Computed values

## FeRh3AlGa (I4/mmm)
PBEsol results
FeRh3Al2–FeRh3Ga2 mixing energy (P4/mmm endmembers as reference): -0.022 meV atom⁻¹
Voigt-Reuss-Hill Poisson ratio ν_VRH: 0.317
polycrystalline longitudinal elastic wave velocity vl: 5.901 km s⁻¹
isotropic aggregate VS: 3.052 km s⁻¹
Debye temperature from elastic wave velocities: 431.0 K